Calculated properties

| Crystal | Space group | System | Method | Ionization energy [eV] |
|---|---|---|---|---|
| ZrSn2S4Se2 | C2/m | sheet, 2 layers | HISS | 7.17 |
| Rb2ZrBr6 | - | (111)-oriented slab, thickness: approx. 12 Å, indexing: ordered cell, substitution: Tl for outermost Rb | GGA-PBEsol | 6.79 |